At the LDA level, HfMn3CuZn [R3m] shows a density of states within about 0.2 eV of the Fermi energy of 0.955 states/eV per atom. At the r2SCAN level, monoclinic Si2SO3 [C2] shows a theoretical band gap of 5.38 eV. At the HISS level, trigonal CSi3 [P3m1] shows a density of states within about 0.4 eV of the Fermi energy of 0.082 states/eV per atom. According to PBEsol, B7P2As3Sb2 [R3m] (+3.6% biaxial strain in the (11-20) plane) (remark: doubtful: two programs disagree under PBEsol) has a strain energy E_s of 36.26 meV/atom. At the r2SCAN level, cubic RhTa3 [Fm-3m] shows a volume per atom of 16.7 A^3/atom. According to PET-OMat-S (machine-learned potential), BeCd2S3 [P3m1] has a formation energy per atom of -0.65 eV atom⁻¹. At the PET-OMAD-S (machine-learned potential) level, rhombohedral NbHfC [R3m] shows an incompressibility of 157 GPa. According to r2SCAN, monoclinic CsLa2NaTe4 [P2/m] (on the lattice of NaLa2TlTe4) has a wavenumber of the lowest-lying optical phonon at the Brillouin zone centre (negative if imaginary) of 36.87 cm-1.